Simulation summary

* gas-phase dissociation ZrMe(OMe) → Zr(OMe) + CH3: r2SCAN-D4//ωB97X-D3(BJ) (remark: not checked against measurements; a ground state's spin is unsure) bond dissociation energy at 0 K 2.86 eV
* gas-phase dissociation n-C3F7OCH3 → CH3OCF2CFCF3 + F, parent molecule: heptafluoropropyl methyl ether: ωB97M-V//ωB97X-D3(BJ) (remark: not checked against measurements) bond dissociation energy at 0 K 5.01 eV
* vapor-phase Mg(OAc) splitting into one magnesium atom and OAc: B2GP-PLYP-D3(BJ)//ωB97X-D3(BJ) (remark: not checked against measurements) bond dissociation energy at 0 K 3.64 eV
* reaction GeFBr2(g) → GeBr2(g) + F(g): CCSD(T)//ωB97X-D3(BJ) (remark: not checked against measurements) bond dissociation energy at 0 K 3.27 eV
* reaction MoOS2(g) → MoS2(g) + O(g): CCSD(T)//ωB97X-D3(BJ) (remark: not checked against measurements; some of this molecule's thresholds have a large triples correction) bond dissociation energy at 0 K 5.98 eV
* the gas-phase dissociation GeOCl → GeO + Cl: ωB97M-V//ωB97X-D3(BJ) (remark: not checked against measurements) bond dissociation energy at 0 K 1.38 eV
* the gas-phase dissociation Rh(Me-amd)(CO) → Rh(Me-amd) + CO, Me-amd: N,N'-dimethylacetamidinato: B2GP-PLYP-D3(BJ)//ωB97X-D3(BJ) (remark: not checked against measurements; a ground state's spin is unsure; spin-contaminated) bond dissociation energy at 0 K 2.74 eV
* reaction RuH2F(g) → RuHF(g) + H(g): CCSD(T)//ωB97X-D3(BJ) (remark: not checked against measurements; a species has a lower, rearranged form; a ground state's spin is unsure) bond dissociation energy at 0 K 2.29 eV
* gas-phase dissociation Cu(NH2)(acac) → Cu(NH2) + acac, acac: acetylacetonato: ωB97M-V//ωB97X-D3(BJ) (remark: not checked against measurements) bond dissociation energy at 0 K 3.19 eV
* reaction TaF5(OH2)(g) → TaF5(g) + H2O(g): PBE0-D3(BJ)//ωB97X-D3(BJ) (remark: not checked against measurements) bond dissociation energy at 0 K 0.83 eV
* the gas-phase dissociation SnH2(OH) → SnH2 + OH: PBE0-D3(BJ)//ωB97X-D3(BJ) (remark: not checked against measurements) bond dissociation energy at 0 K 2.72 eV
* the gas-phase dissociation WOCl4(OMe2) → WOCl3(OMe2) + Cl: ωB97M-V//ωB97X-D3(BJ) (remark: not checked against measurements) bond dissociation energy at 0 K 2.45 eV
* reaction MoOF3(g) → MoOF2(g) + F(g): CCSD(T)//ωB97X-D3(BJ) (remark: not checked against measurements; some of this molecule's thresholds have a large triples correction) bond dissociation energy at 0 K 4.60 eV
* reaction ReOF5(g) → ReOF4(g) + F(g): PBE0-D3(BJ)//ωB97X-D3(BJ) (remark: not checked against measurements) bond dissociation energy at 0 K 2.68 eV
* the gas-phase dissociation GeOCl2 → GeCl2 + O: PBE0-D3(BJ)//ωB97X-D3(BJ) (remark: not checked against measurements) bond dissociation energy at 0 K 3.19 eV
* gas-phase dissociation GeCl2(NEtMe) → GeCl2 + NEtMe: r2SCAN-D4//ωB97X-D3(BJ) (remark: not checked against measurements) bond dissociation energy at 0 K 1.23 eV
* reaction GeHBr(g) → GeH(g) + Br(g): ωB97M-V//ωB97X-D3(BJ) (remark: not checked against measurements) bond dissociation energy at 0 K 3.37 eV
* gas-phase dissociation Ir(acac)(C4H6) → Ir(acac) + 1,3-C4H6, acac: acetylacetonato, ligand: butadiene: PBE0-D3(BJ)//ωB97X-D3(BJ) (remark: not checked against measurements) bond dissociation energy at 0 K 4.24 eV
* gas-phase dissociation BH3(py) → BH2(py) + H, py: pyridine: B2GP-PLYP-D3(BJ)//ωB97X-D3(BJ) (remark: not checked against measurements) bond dissociation energy at 0 K 3.05 eV
* the gas-phase dissociation AuMe2 → AuMe + CH3: ωB97M-V//ωB97X-D3(BJ) (remark: not checked against measurements) bond dissociation energy at 0 K 1.09 eV
* gas-phase dissociation Mo(O)MeCl → MoMeCl + O: B2GP-PLYP-D3(BJ)//ωB97X-D3(BJ) (remark: not checked against measurements) bond dissociation energy at 0 K 6.88 eV
* reaction TiF4(C2H4)(g) → TiF3(C2H4)(g) + F(g): ωB97M-V//ωB97X-D3(BJ) (remark: not checked against measurements) bond dissociation energy at 0 K 5.15 eV
* reaction W(O)H(g) → WH(g) + O(g): PBE0-D3(BJ)//ωB97X-D3(BJ) (remark: not checked against measurements) bond dissociation energy at 0 K 6.91 eV
* gas-phase dissociation In(C5Me5)Me2 → InMe2 + C5Me5: PBE0-D3(BJ)//ωB97X-D3(BJ) (remark: not checked against measurements) bond dissociation energy at 0 K 2.18 eV